formula & space group & case & theory & remark & volume per atom [Å^3/atom] \\
\hline
SnGeSi₂O₈ & Immm & under uniaxial strain of +1% in the [100] direction & LAK & - & 9.4 \\
ZnPtSe₂ & P3̄m1 & - & MACE-MPA-0 (machine-learned potential) & - & 19.8 \\
MnFePt2 & P4/mmm & - & PBE & not the ground state & 14.5 \\
ordered Si₀.₅Ge₀.₂₅Sn₀.₂₅ & P4̄m2 & - & vdW-DF-cx & - & 24.8 \\
Hf₃VAlSi₃ & Pm & under uniaxial strain of +3.6% in the [010] direction & PBEsol & - & 16.5 \\
In2GaAs2Sb & Imm2 & +0.75% biaxial strain in the (001) plane & MACE-MPA-0 (machine-learned potential) & - & 30.0 \\
CsRbMg2I6 & P-6m2 & - & LDA & - & 37.8 \\
Cr₅P₄I₄ & P3m1 & - & SevenNet-l3i5 (machine-learned potential) & - & 24.1 \\